Relaxed structures from a DFT study of Na on Zn's site at the perfect screw dislocation in ZnSe (F-43m)

They can include metastable forms and reference structures, such as a clean host or a free molecule. Learned potentials proposed many of the starting structures, and made any amorphous part.

The defect in the dipole's cell (NaSe288Zn287, net moment 0.9 μB), relaxed in r2SCAN:
576
Lattice="21.2817 -19.6264 2.0022 20.5827 19.6264 -2.0039 0 0 16.0278" pbc="T T T"
Se 13.777 9.359 -0.872
Zn 30.044 10.248 -0.924
Se 27.726 9.442 -0.696
Zn 16.099 10.162 -0.7
Se 16.091 12.611 -0.747
Zn 27.732 6.99 -0.63
Se 20.759 9.382 -0.578
Zn 23.069 10.222 -0.575
Se 23.061 12.678 -0.559
Zn 18.399 13.441 -0.597
Zn 25.374 13.512 -0.619
Se 18.465 6.087 -0.532
Se 25.427 6.158 -0.482
Zn 20.773 6.928 -0.473
Se 18.38 15.891 -0.492
Zn 20.677 16.736 -0.408
Zn 18.5 3.634 -0.327
Zn 25.468 3.708 -0.268
Se 23.171 2.861 -0.226
Se 20.596 19.184 -0.149
Se 20.999 -0.432 0.081
Zn 16.363 0.348 0.062
Zn 23.292 0.419 0.108
Se 14.096 -0.506 0.161
Zn 21.047 -2.881 0.325
Se 27.966 -0.374 0.255
Zn 30.298 0.424 0.297
Se 5.66 2.917 0.295
Se 25.702 -3.654 0.41
Zn 14.11 -2.927 0.539
Zn 28.02 -2.831 0.514
Zn 35.89 3.678 0.515
Zn 7.93 3.797 0.569
Se 7.962 6.225 0.698
Se 30.391 -6.926 0.758
Se 32.695 -3.623 0.761
Zn 11.8 -6.163 0.917
Zn 32.707 -6.078 0.922
Se 11.802 -3.725 0.938
Se 10.29 9.403 0.92
Se 33.591 2.967 0.993
Zn 10.308 6.947 1.036
Zn 31.191 7.048 1.048
Se 31.209 9.477 1.074
Zn 12.611 10.215 1.092
Se 9.461 -6.924 1.175
Zn 14.916 13.453 1.228
Zn 35.008 -2.809 1.256
Se 12.686 2.73 1.307
Se 14.968 6.059 1.317
Se 17.272 9.345 1.32
Zn 26.558 10.259 1.323
Zn 7.099 -2.853 1.424
Se 28.9 6.189 1.371
Zn 17.282 6.889 1.445
Se 24.245 9.423 1.425
Zn 19.583 10.18 1.416
Se 19.577 12.634 1.408
Se 26.555 12.716 1.365
Se 4.773 -3.653 1.526
Se 35.021 -0.401 1.515
Zn 14.989 3.59 1.519
Se 21.951 6.127 1.546
Zn 24.256 6.969 1.516
Zn 21.885 13.474 1.452
Zn 28.876 3.739 1.631
Se 21.862 15.929 1.577
Se 19.694 2.827 1.712
Se 6.894 -0.376 1.803
Se 26.603 2.883 1.777
Zn 21.992 3.676 1.751
Zn 37.263 0.329 1.866
Zn 2.29 0.426 1.883
Se 17.541 -0.467 2.089
Se 24.475 -0.395 2.145
Zn 12.799 0.293 2.07
Zn 19.825 0.386 2.056
Zn 22.293 -15.948 2.245
Zn 26.777 0.45 2.209
Zn 9.001 0.633 2.231
Se 20.005 -16.813 2.257
Se 22.224 -3.685 2.346
Zn 4.481 3.739 2.31
Se 22.28 -13.498 2.436
Zn 17.578 -2.913 2.363
Zn 24.529 -2.845 2.388
Se 37.135 2.78 2.396
Zn 17.653 -12.709 2.517
Zn 24.579 -12.644 2.492
Se 24.585 -10.193 2.548
Zn 19.941 -9.428 2.53
Se 19.935 -6.976 2.506
Zn 22.24 -6.137 2.487
Se 15.283 -3.752 2.535
Se 31.545 -0.319 2.471
Se 17.633 -10.258 2.61
Se 26.899 -6.903 2.589
Zn 15.288 -6.194 2.638
Se 29.212 -3.63 2.558
Se 9.146 3.008 2.596
Se 15.338 -13.502 2.672
Zn 26.895 -9.354 2.665
Zn 29.223 -6.089 2.726
Zn 31.532 -2.776 2.72
Zn 12.978 -9.434 2.831
Se 12.97 -6.986 2.893
Se 33.873 -6.954 2.964
Zn 10.651 -2.846 2.97
Zn 32.392 3.808 3.012
Se 32.382 6.234 3.002
Se 11.477 6.094 3.087
Se 13.777 9.361 3.128
Zn 30.034 10.276 3.118
Zn 8.295 -6.086 3.216
Se 10.784 -0.446 3.223
Zn 11.527 3.634 3.21
Se 16.091 12.614 3.244
Se 36.186 -3.73 3.264
Zn 13.802 6.902 3.282
Se 27.721 9.456 3.318
Zn 16.099 10.163 3.3
Se 8.304 -3.623 3.372
Zn 27.726 7.004 3.384
Se 20.761 9.382 3.428
Zn 23.071 10.222 3.431
Se 23.063 12.678 3.447
Zn 18.403 13.436 3.407
Zn 25.376 13.512 3.389
Zn 38.486 -2.921 3.519
Zn 33.807 0.417 3.48
Se 18.466 6.086 3.473
Se 25.422 6.164 3.529
Zn 20.773 6.928 3.534
Se 18.387 15.886 3.512
Zn 3.583 -2.857 3.56
Se 16.202 2.784 3.58
Se 30.112 2.942 3.613
Zn 20.685 16.733 3.598
Zn 18.5 3.633 3.679
Se 38.466 -0.481 3.823
Se 23.159 2.862 3.787
Zn 25.448 3.716 3.76
Se 3.463 -0.404 3.855
Zn 40.735 0.386 3.893
Zn 5.719 0.495 3.854
Se 20.614 19.18 3.867
Se 20.999 -0.43 4.087
Zn 16.363 0.349 4.069
Zn 23.293 0.421 4.114
Se 23.482 -16.76 4.224
Se 14.096 -0.503 4.168
Zn 18.834 -15.988 4.301
Zn 21.049 -2.878 4.332
Se 27.971 -0.359 4.265
Zn 30.256 0.526 4.311
Se 5.662 2.917 4.299
Se 18.75 -3.722 4.376
Se 25.715 -3.644 4.418
Zn 35.902 3.586 4.446
Se 18.814 -13.534 4.499
Se 25.759 -13.445 4.496
Zn 21.114 -12.688 4.455
Se 21.11 -10.234 4.529
Zn 23.415 -9.39 4.547
Se 23.415 -6.937 4.501
Zn 18.765 -6.172 4.509
Zn 14.111 -2.924 4.548
Zn 28.034 -2.819 4.526
Zn 16.464 -9.452 4.632
Se 16.458 -7.003 4.633
Zn 25.726 -6.097 4.571
Zn 7.932 3.795 4.575
Zn 14.153 -12.695 4.717
Zn 28.062 -12.604 4.683
Se 28.07 -10.16 4.689
Se 33.62 2.712 4.742
Se 7.962 6.223 4.704
Se 14.143 -10.246 4.813
Se 30.389 -6.928 4.764
Se 32.698 -3.654 4.788
Zn 30.402 -9.384 4.89
Zn 11.802 -6.157 4.929
Zn 32.709 -6.11 4.932
Se 11.803 -3.72 4.947
Se 10.289 9.398 4.926
Zn 10.308 6.942 5.043
Zn 31.196 7.01 5.044
Se 31.21 9.452 5.087
Zn 12.612 10.198 5.1
Se 9.458 -6.902 5.194
Zn 14.919 13.424 5.229
Zn 35.02 -2.905 5.25
Se 12.684 2.729 5.313
Se 14.967 6.056 5.322
Se 17.273 9.339 5.32
Zn 26.553 10.263 5.338
Zn 7.1 -2.853 5.434
Se 28.892 6.198 5.38
Se 24.241 9.426 5.436
Zn 19.583 10.177 5.423
Se 19.577 12.631 5.414
Se 26.552 12.72 5.376
Se 4.773 -3.653 5.534
Se 34.982 -0.472 5.513
Zn 14.987 3.588 5.526
Zn 17.282 6.883 5.45
Zn 24.252 6.973 5.527
Zn 21.885 13.471 5.459
Zn 28.914 3.751 5.603
Se 21.947 6.127 5.555
Se 21.861 15.926 5.586
Se 19.688 2.827 5.721
Se 6.891 -0.376 5.812
Zn 37.26 0.349 5.824
Se 26.627 2.895 5.775
Zn 21.984 3.677 5.764
Zn 2.305 0.425 5.894
Se 17.537 -0.468 6.096
Se 24.473 -0.392 6.15
Zn 12.798 0.292 6.077
Zn 19.82 0.385 6.06
Zn 26.772 0.462 6.213
Zn 8.999 0.63 6.24
Se 20.033 -16.803 6.263
Zn 22.317 -15.94 6.254
Zn 4.49 3.738 6.318
Se 22.289 -13.492 6.446
Se 22.224 -3.686 6.353
Zn 17.575 -2.914 6.37
Zn 24.529 -2.843 6.393
Se 37.134 2.769 6.377
Zn 17.625 -12.737 6.523
Zn 24.587 -12.64 6.501
Zn 19.932 -9.438 6.537
Se 19.932 -6.983 6.513
Zn 22.238 -6.139 6.493
Se 15.28 -3.754 6.543
Se 31.526 -0.335 6.48
Se 17.625 -10.28 6.617
Se 24.588 -10.191 6.557
Se 26.899 -6.904 6.597
Zn 15.286 -6.197 6.648
Se 29.212 -3.635 6.569
Se 9.142 3.005 6.605
Se 15.316 -13.573 6.663
Zn 26.898 -9.354 6.673
Zn 29.223 -6.094 6.735
Zn 31.532 -2.788 6.738
Zn 12.969 -9.434 6.849
Se 12.967 -6.987 6.905
Zn 32.396 3.659 6.863
Se 33.875 -6.973 6.973
Zn 10.651 -2.846 6.981
Se 32.398 6.109 6.952
Se 11.475 6.088 7.094
Se 13.777 9.349 7.136
Zn 30.039 10.255 7.125
Zn 8.292 -6.08 7.236
Se 10.784 -0.445 7.232
Zn 11.524 3.628 7.218
Se 16.097 12.59 7.241
Se 36.195 -3.757 7.264
Zn 13.801 6.891 7.29
Se 27.719 9.452 7.329
Zn 16.101 10.142 7.304
Se 8.303 -3.619 7.385
Zn 27.722 7 7.392
Se 20.756 9.381 7.438
Zn 23.066 10.222 7.441
Zn 18.402 13.431 7.413
Zn 25.371 13.512 7.4
Zn 38.495 -2.931 7.519
Zn 33.741 0.413 7.495
Se 18.462 6.086 7.483
Se 25.418 6.164 7.537
Zn 20.769 6.927 7.543
Se 23.059 12.678 7.457
Se 18.383 15.882 7.518
Zn 3.583 -2.86 7.569
Se 16.199 2.782 7.589
Se 30.109 2.896 7.591
Zn 20.68 16.731 7.606
Zn 18.497 3.633 7.69
Se 38.442 -0.489 7.797
Se 23.164 2.863 7.79
Zn 25.459 3.715 7.757
Se 3.462 -0.407 7.87
Zn 40.72 0.377 7.891
Zn 5.717 0.493 7.866
Se 20.593 19.178 7.874
Se 20.989 -0.434 8.091
Zn 16.362 0.347 8.078
Zn 23.278 0.421 8.112
Se 23.495 -16.761 8.233
Se 14.095 -0.507 8.177
Zn 18.838 -15.996 8.297
Zn 21.043 -2.883 8.336
Se 27.953 -0.372 8.264
Zn 30.249 0.482 8.341
Se 5.657 2.914 8.313
Se 18.745 -3.73 8.382
Se 25.706 -3.652 8.424
Zn 35.902 3.561 8.432
Se 18.805 -13.544 8.503
Se 25.761 -13.447 8.505
Zn 21.106 -12.694 8.46
Se 21.103 -10.241 8.536
Se 23.409 -6.942 8.508
Zn 18.757 -6.182 8.515
Zn 28.024 -2.828 8.534
Zn 16.452 -9.472 8.637
Zn 23.409 -9.395 8.553
Se 16.452 -7.02 8.639
Zn 25.719 -6.104 8.578
Zn 14.11 -2.928 8.557
Zn 7.928 3.79 8.585
Zn 14.149 -12.744 8.706
Zn 28.063 -12.608 8.691
Se 28.068 -10.165 8.697
Se 33.626 2.689 8.661
Se 7.958 6.217 8.713
Se 14.135 -10.286 8.814
Se 30.385 -6.94 8.772
Se 32.696 -3.682 8.794
Zn 30.4 -9.395 8.898
Zn 11.799 -6.163 8.941
Zn 32.707 -6.135 8.942
Se 10.284 9.386 8.934
Se 11.801 -3.725 8.957
Zn 31.223 6.927 9.008
Zn 10.305 6.932 9.051
Se 31.219 9.388 9.075
Zn 12.608 10.18 9.109
Se 9.458 -6.918 9.204
Zn 14.923 13.374 9.23
Zn 35.018 -2.949 9.251
Se 12.682 2.727 9.322
Se 14.965 6.055 9.333
Se 17.267 9.342 9.336
Zn 26.549 10.26 9.344
Zn 7.097 -2.853 9.444
Se 34.996 -0.519 9.44
Se 28.901 6.172 9.375
Se 24.238 9.423 9.444
Zn 19.578 10.177 9.432
Se 19.571 12.632 9.424
Se 26.55 12.717 9.384
Se 4.771 -3.654 9.544
Zn 14.986 3.586 9.535
Zn 17.279 6.886 9.462
Zn 24.249 6.969 9.534
Zn 21.879 13.472 9.468
Zn 28.933 3.724 9.595
Se 21.945 6.125 9.563
Se 21.856 15.926 9.595
Se 19.691 2.824 9.728
Se 6.891 -0.377 9.823
Zn 37.263 0.33 9.82
Se 26.632 2.887 9.772
Zn 21.988 3.673 9.769
Zn 2.288 0.423 9.903
Se 17.537 -0.473 10.104
Se 24.445 -0.402 10.148
Zn 12.797 0.29 10.085
Zn 19.821 0.382 10.071
Zn 26.737 0.452 10.197
Se 20.036 -16.812 10.259
Zn 22.319 -15.946 10.257
Zn 8.999 0.63 10.251
Zn 4.475 3.731 10.329
Se 22.212 -3.694 10.358
Zn 17.572 -2.92 10.377
Zn 24.516 -2.852 10.396
Se 37.156 2.751 10.352
Se 22.282 -13.498 10.452
Zn 17.617 -12.75 10.531
Zn 24.581 -12.646 10.507
Zn 19.924 -9.446 10.544
Se 19.924 -6.991 10.52
Zn 22.229 -6.147 10.499
Se 15.278 -3.764 10.55
Se 31.523 -0.359 10.459
Se 17.618 -10.291 10.624
Se 24.582 -10.197 10.563
Se 26.891 -6.913 10.603
Se 29.204 -3.65 10.573
Se 9.142 3.004 10.614
Se 15.311 -13.594 10.667
Zn 26.892 -9.363 10.68
Zn 15.281 -6.209 10.654
Zn 29.216 -6.106 10.742
Zn 31.526 -2.805 10.739
Zn 12.966 -9.462 10.848
Se 12.964 -7.011 10.909
Zn 32.404 3.609 10.915
Se 33.871 -6.995 10.982
Zn 10.649 -2.848 10.988
Se 32.403 6.066 10.958
Se 11.474 6.088 11.104
Zn 30.045 10.238 11.103
Zn 8.29 -6.085 11.239
Se 36.209 -3.818 11.241
Se 10.784 -0.448 11.24
Zn 11.525 3.628 11.228
Se 13.774 9.353 11.151
Zn 13.8 6.895 11.3
Se 27.722 9.442 11.327
Zn 16.096 10.156 11.322
Se 16.084 12.605 11.274
Se 8.302 -3.623 11.392
Zn 33.806 0.364 11.434
Zn 27.725 6.989 11.381
Se 20.755 9.381 11.445
Zn 23.065 10.222 11.448
Zn 18.394 13.434 11.423
Zn 25.37 13.512 11.406
Zn 38.485 -2.934 11.528
Se 18.462 6.086 11.491
Se 25.422 6.156 11.54
Se 23.058 12.678 11.464
Se 18.374 15.884 11.529
Zn 3.578 -2.86 11.577
Se 16.2 2.781 11.596
Se 30.107 2.856 11.59
Zn 20.77 6.927 11.551
Zn 20.672 16.731 11.614
Zn 18.498 3.632 11.695
Se 38.422 -0.496 11.81
Se 23.168 2.858 11.797
Zn 25.465 3.705 11.757
Se 3.456 -0.407 11.875
Zn 40.699 0.376 11.902
Zn 5.712 0.493 11.873
Se 20.59 19.179 11.877
Se 20.994 -0.436 12.102
Zn 16.361 0.345 12.084
Zn 23.287 0.416 12.129
Se 23.475 -16.765 12.249
Se 14.095 -0.509 12.183
Se 27.897 -0.394 12.238
Zn 18.85 -16.004 12.293
Zn 21.041 -2.886 12.345
Zn 30.197 0.418 12.316
Se 5.657 2.914 12.319
Se 18.743 -3.734 12.39
Se 25.687 -3.665 12.427
Zn 35.919 3.509 12.401
Se 18.799 -13.551 12.511
Se 25.753 -13.453 12.512
Zn 21.099 -12.699 12.466
Se 21.097 -10.246 12.543
Se 23.4 -6.95 12.515
Zn 18.754 -6.186 12.523
Zn 28.003 -2.845 12.532
Zn 16.448 -9.481 12.644
Zn 23.403 -9.402 12.56
Se 16.449 -7.027 12.646
Zn 25.71 -6.115 12.584
Zn 14.109 -2.931 12.561
Se 33.71 2.55 12.583
Zn 7.928 3.792 12.593
Zn 14.151 -12.764 12.715
Zn 28.056 -12.616 12.698
Se 28.06 -10.174 12.704
Se 7.959 6.22 12.721
Se 14.133 -10.303 12.82
Se 30.372 -6.957 12.779
Se 32.684 -3.713 12.794
Zn 30.393 -9.407 12.905
Zn 11.798 -6.17 12.94
Zn 32.692 -6.154 12.948
Se 10.286 9.394 12.943
Se 11.801 -3.731 12.96
Zn 31.197 6.943 12.972
Zn 10.305 6.939 13.06
Se 31.217 9.401 13.069
Zn 12.608 10.201 13.121
Se 9.46 -6.933 13.2
Zn 35.037 -3.049 13.233
Se 35.022 -0.676 13.314
Se 12.684 2.728 13.329
Se 14.966 6.057 13.341
Se 17.269 9.344 13.345
Zn 26.555 10.255 13.345
Zn 14.914 13.431 13.266
Zn 7.096 -2.853 13.449
Se 28.897 6.171 13.376
Se 24.242 9.422 13.448
Zn 19.58 10.18 13.439
Se 19.572 12.634 13.431
Se 26.553 12.713 13.387
Se 4.77 -3.654 13.55
Zn 14.987 3.588 13.542
Zn 17.28 6.888 13.468
Zn 24.255 6.967 13.537
Zn 21.879 13.474 13.475
Zn 28.927 3.728 13.556
Se 21.95 6.125 13.568
Se 21.856 15.929 13.6
Se 19.693 2.825 13.734
Se 6.891 -0.377 13.827
Se 26.637 2.878 13.779
Zn 21.991 3.674 13.773
Zn 37.186 0.3 13.851
Zn 2.285 0.422 13.908
Se 17.538 -0.471 14.111
Zn 12.798 0.29 14.091
Zn 19.822 0.383 14.078
Se 24.468 -0.4 14.167
Zn 26.774 0.441 14.222
Se 19.995 -16.815 14.289
Zn 22.287 -15.954 14.276
Se 31.383 -0.389 14.349
Zn 9 0.63 14.255
Zn 4.476 3.736 14.334
Se 22.216 -3.693 14.367
Zn 17.574 -2.918 14.384
Zn 24.521 -2.85 14.407
Se 37.048 2.745 14.433
Se 22.274 -13.504 14.458
Zn 17.605 -12.758 14.539
Zn 24.574 -12.652 14.515
Se 19.925 -6.993 14.527
Zn 22.23 -6.147 14.508
Se 17.616 -10.297 14.631
Se 24.576 -10.203 14.57
Zn 19.922 -9.449 14.552
Se 26.882 -6.922 14.61
Se 15.279 -3.76 14.555
Se 29.176 -3.671 14.572
Se 9.144 3.006 14.62
Se 15.306 -13.626 14.674
Zn 26.886 -9.369 14.688
Zn 15.281 -6.205 14.658
Zn 29.206 -6.118 14.749
Zn 31.486 -2.796 14.707
Zn 12.968 -9.454 14.845
Se 12.964 -7.004 14.912
Se 33.87 -6.972 14.997
Zn 10.65 -2.85 14.991
Se 32.378 6.262 14.998
Se 11.476 6.092 15.11
Zn 8.293 -6.09 15.236
Se 10.784 -0.449 15.244
Zn 11.527 3.632 15.233
Se 36.176 -3.756 15.317
Na 33.756 0.832 15.265
Zn 13.802 6.901 15.306
Se 8.303 -3.627 15.393
Zn 38.476 -2.927 15.538
Zn 32.106 3.977 15.538
Zn 3.578 -2.858 15.582
Se 16.202 2.783 15.602
Se 29.994 2.868 15.649
Se 38.415 -0.487 15.821
Se 3.459 -0.405 15.878
Zn 40.692 0.373 15.904
Zn 5.715 0.495 15.877
Se 23.477 -16.764 16.251
Zn 18.77 -16.027 16.331
Se 18.748 -3.726 16.396
Se 18.791 -13.562 16.518
Se 25.757 -13.448 16.518
Zn 21.093 -12.706 16.472
Se 21.098 -10.249 16.549
Se 23.406 -6.946 16.522
Zn 18.76 -6.177 16.529
Zn 16.457 -9.462 16.647
Zn 23.404 -9.4 16.567
Zn 25.716 -6.107 16.592
Zn 14.188 -12.731 16.712
Zn 28.06 -12.606 16.705
Se 28.069 -10.162 16.711
Se 16.454 -7.011 16.651
Se 14.14 -10.272 16.822
Zn 30.402 -9.382 16.912
